DFT results

With DFT-r2SCAN, we obtain for Moᵢ migration in hafnon (HfSiO₄) (path: the lowest for long-range travel along one line, charge +2) (remark: the supercell may bias an open shell's anisotropy; not checked against measurements) a slope of the migration barrier with tensile biaxial strain in the (001) plane of -139 meV/%, a slope of the migration barrier with tensile strain under uniaxial stress along [100] (minimum over orientations) of -76 meV/% and a slope of the migration barrier with tensile strain under uniaxial stress along [100] (maximum over orientations) of -56 meV/%. Calculations on Cr migration by the interstitial mechanism in CaF2 in Fm-3m (path: the lowest for long-range travel, charge +3) with DFT-HSE06 (remark: the supercell may bias an open shell's anisotropy; not checked against measurements) yield a slope of the migration barrier with tensile biaxial strain in the (001) plane (minimum over orientations) of -79 meV/%, a slope of the migration barrier with tensile biaxial strain in the (001) plane (maximum over orientations) of 4 meV/%, a slope of the migration barrier with tensile strain under uniaxial stress along [110] (minimum over orientations) of -98 meV/% and a slope of the migration barrier with tensile strain under uniaxial stress along [110] (maximum over orientations) of 58 meV/%. Calculations on V migration by the interstitial mechanism in alpha-Al2O3 in R-3c (path: the lowest for long-range travel along one line, charge +2) with DFT-HSE06 (remark: the supercell may bias an open shell's anisotropy; not checked against measurements) yield a slope of the migration barrier with tensile biaxial strain in the (001) plane of -115 meV/%, a slope of the migration barrier with tensile strain under uniaxial stress along [100] (minimum over orientations) of -62 meV/% and a slope of the migration barrier with tensile strain under uniaxial stress along [100] (maximum over orientations) of -17 meV/%.